Simulation summary

| crystal | space group | system | method | theoretical band gap [eV] |
|---|---|---|---|---|
| SrCaSn | P-62m | - | GGA-PBEsol | 0.00 |
| Cu₂AlGaSeTe₃ | Cm | - | HSE | 0.69 |
| Fe₆SiSn₂ | P-62m | - | SCAN | 0.00 |
| InSbS₃ | C2/m | two-dimensional crystal, 2L | DFT-LDA | 1.04 |
| Y₃RhPd₂In₂Sn | Amm2 | (0 1 0) facet, 13.2-Å-thick slab | HSE12s | 0.00 |
| HfMo2O8 | P-3m1 | sheet, 1 layer | HSE | 4.89 |
| BaCu2Si | Pmmn | (100) surface, 6.2 Å film | HSE | 0.00 |
| Mn₅Co | P-62m | (10-10) facet, 11.1-Å-thick slab | PBEsol+DMFT | 0.00 |